First-principles data

## delta-Al3Ni2 (space group P-3m1)
HSE12 results
calculated E_gap: 0.00 eV

## CaSc₂In₃ (space group P4/mmm)
HSE12s results
calculated E_gap: 0.00 eV

## Ba2SrSn2Sb4 (space group C2/m)
HSE06 results
calculated E_gap: 0.00 eV

## Ta3V2C5 (space group I4/mmm), (110) surface, 8.7 Å film
PBEsol results
calculated E_gap: 0.00 eV

## CaMgF4 (space group I41md)
mBJ results
calculated E_gap: 10.62 eV

## Ti₄ZnAlC₂ (space group Amm2)
PBEsol results
calculated E_gap: 0.00 eV

## MgCd₂Se₃ (space group C2/m), (100)-oriented surface, film 11.8 angstroms in thickness
mTASK results
calculated E_gap: 1.98 eV

## K₂Al₂SeSTe₂ (space group C2)
DD-r²SCANH results
calculated E_gap: 4.26 eV

## rock-salt InAs
HSE06 results
calculated E_gap: 0.00 eV
experimental value: InAs (sphalerite, F-43m): band gap 0.36 eV (at Γ)

## Sr₂GdO₄ (space group Pbam), (010)-oriented surface, film 10.0 angstroms in thickness
HSE06 results
remark: doubtful
calculated E_gap: 0.58 eV

## IrCoCuAl, (110)-oriented slab, roughly 8 Å in thickness, outermost Al sites occupied by Ga
HSE06 results
calculated E_gap: 0.00 eV

## KLi₂AsBr₆ (space group R3̄), (112̄0)-oriented surface, film 13.4 angstroms in thickness
HSE03 results
calculated E_gap: 3.39 eV

## K₂TeBr₄ (space group I4/mmm)
HSE06 results
calculated E_gap: 2.78 eV

## RuIr₂Cu₂Al₄ (space group I4̄m2), (100)-oriented surface, film 8.1 angstroms in thickness
HSE12s results
calculated E_gap: 0.00 eV

## MgI2 (space group R-3m)
rVV10 results
calculated E_gap: 3.16 eV

## Zr2Ti3Ge4 (space group P21/c), (010) surface, 6.9 Å film
r2SCAN results
calculated E_gap: 0.00 eV